Compound	Space group	System	Theory	Energy of substitution [eV]
Ga$_{2}$S$_{2}$Te	I4$_{1}$md	Sb$_{Te}$ center, substitution level 1/8	MACE-MPA-0 (machine-learned potential)	1.2